With r2SCAN+D3(BJ), we obtain for C$_{i}$[0] in TiRuO$_3$ [#148] (40-atom cell) (remark: doubtful: the cell isn't fully relaxed) a computed maximum gap around the Fermi energy of 0.419 eV and a computed E$_{LUMO}$ − E$_{HOMO}$ of 0.419 eV.
Calculations on Ca$_8$Sb$_5$Te [#82] with DFT-LDA yield a density of states within about 0.4 eV of the Fermi energy of 0.485 states/eV per atom.
With DFT (PBEsol), we obtain for a (110)-oriented surface of Nb$_2$RhCo [#123] (4.0 Å film) a surface energy γ of 2.61 J m⁻².
With DFT (r2SCAN), we obtain for a (001) film of MgYPd (about 13 Å thick (on the ordered crystal's own axes), with Yb for the outermost Y) a work function Φ of 2.91 eV.
With hybrid DFT (HSE06), we obtain for Cd substituting for Zn in Zn2Sn2As3Sb [C2] (1 in 8) a computed maximum gap around the Fermi energy of 0.436 eV and a computed E$_{LUMO}$ − E$_{HOMO}$ of 0.436 eV.
Calculations on V$_{Ca}$[0] in Ba$_3$CaGa$_3$ [#194] (42-atom cell) with r2SCAN+SOC yield a density of states within about 0.4 eV of the Fermi energy of 0.592 states/eV per atom.
Calculations on a (010)-oriented surface of AgH$_3$NBr [#11] (8.9 Å film) with rev-vdW-DF2 yield an ionization potential (IP) of 5.36 eV.
With hybrid DFT (HSE06), we obtain for V$_{Mg}$[0] in SrMgGaGe$_2$ [#119] (25-atom cell, from the pure elements) (remark: doubtful: it includes the strain energy of another functional's geometry) a formation energy of 1.19 eV.
Calculations on a neutral Se vacancy in a sheet of Ta2Te2Se (30-atom cell, from the pure elements) with r2SCAN+SOC (remark: doubtful: it includes the strain energy of another functional's geometry) yield a formation energy of 3.23 eV.
With EAM (force field), we obtain for a (100)-oriented surface of MgPdAu$_6$ [#139] (6.0 Å film) a surface energy γ of 0.97 J m⁻².
Calculations on V$_{Cu}$[0] in Pt$_3$Cu$_2$Al$_{10}$ [#12] (45-atom cell, from the pure elements) with PET-OMAD-S (machine-learned potential) yield a formation energy of 1.49 eV.
Calculations on Ag$_2$WSe$_4$ [#121] with rVV10 yield a bulk modulus B of 25 GPa.
Calculations on LaAgSeTe [#166] with SevenNet-0+D3(BJ) (machine-learned potential) yield a mean atomic volume of 28.5 Å^3/atom.
Calculations on CaMgF4 [C2/c] with HISS yield a computed band-gap energy of 10.48 eV.
With DFT (PBEsol), we obtain for a film, in (100) orientation, of Nb$_2$Se (about 14 Å thick, with Sb for the outermost Nb) a mean nearest-neighbour distance of 2.616 angstrom, a z$_{max}$ − z$_{min}$ of the atomic positions of 12.11 angstrom and a d$_{NN}$ between a substituted site and the rest of the film of 2.781 angstrom.
With HSE03, we obtain for a (110)-oriented surface of CoNi$_2$Sn$_4$ [#12] (7.6 Å film) (remark: doubtful: it includes the strain energy of another functional's geometry) a surface energy γ of 1.26 J m⁻².